DFT results

crystal & case & functional & remark & Fermi-level-independent charge state in the band gap of amorphous InGaZn$_{4}$O$_{7}$ [e] \\
\hline
hafnium on the zinc site near the interface of a-HfO$_{2}$ on a-InGaZn$_{4}$O$_{7}$ & 0.2 Å into the amorphous HfO2 from interface 1, at a site bonded to 4 O & HSE06 & one site in one model; shallow levels aren't counted & 2 \\